bare Co(0001), Cl atom (bonded to 3 Co of the surface; one of 2 alike) of the adsorbed product of the step MoO2Cl* → MoO2* + Cl* (earlier: MoO2Cl2 dissociates at its bond to Cl), coverage 1.19 per nm² by r2SCAN+rVV10 (remark: the product may have lower forms) → closest Cl–Co contact distance to the surface 2.32 Å, maximum bond length r_max(Cl–Co_surf) 2.34 Å, vertical distance above the highest heavy atom of the adsorbate-free surface 1.9 Å